First-principles data

EAM (force field) gives PdPt5Cu2 in I4/mmm a compression modulus of 235 GPa.

HSE predicts that AlGa2InP4 in No. 156 has a ρ of 3.876 g/cm^3, a mean nearest-neighbour (NN) spacing of 2.390 Å, a lattice parameter a of 3.930 Å, a cell length c of 12.98 Å and a mean distance between the phosphorus site and the 4 closest atoms of 2.417 Å.